Computed values

When hexagonal Sn2MoS2 [No. 187] is calculated with r²SCAN+rVV10, the difference between the highest and the lowest plasma frequency is 6.88 eV.
When orthorhombic Cs2WO4 (cesium tungstate) [No. 62] is calculated with r²SCAN+rVV10, the magnetic moment is 0.0 μB per atom.
We ran r²SCAN+rVV10 on tetragonal NaMgBi [No. 129] and found that its hole mass in the heaviest direction is 1.39 mₑ, its holes' distance to the next band at their edge is 0.54 eV, its electrons' least distance to the next band, among the states near their edge is 0.38 eV, its holes' least distance to the next band, among the states near their edge is 0.00 eV, its mean mass of the heavier carrier is 0.37 mₑ and its contrast between the electrons' and the holes' directions is 3.8.
We ran DFT (r2SCAN) on tetragonal MnCu2P2 [No. 115] (remark: the magnetic order is undecided) and found that its largest atomic moment is 3.35 μB, its magnetisation is 0.00 T, its size of the spin polarisation at Fermi level is 0.0 % and its lead of parallel spins over the best other order is -1 meV per magnetic atom.
We ran DFT (PBEsol) on SrAlTcO6 [F-43m] and found that its volume is 12 Å³ per atom.
When monoclinic LiY2AgS4 [No. 12] is calculated with DFT (r2SCAN), the magnetic moment is 0.0 μB per atom.
We ran DFT (r2SCAN) on TaSn2 [Fddd] and found that its spin polarisation of the current, negative for the minority spin is 0.0 %, its lowest plasma frequency of any direction is 3.17 eV, its highest plasma frequency of any direction is 3.90 eV, its resistivity times mean free path is 19.2 10⁻¹⁶ Ω m², its resistivity times mean free path, along the best axis is 15.5 10⁻¹⁶ Ω m² and its resistivity times mean free path, along the worst axis is 24.4 10⁻¹⁶ Ω m².
We ran DFT (PBEsol) on tetragonal SrPd2Si2 [No. 139] and found that its rise of pressure for each kelvin at fixed volume and 300 K by PBEsol is 4.04 MPa/K.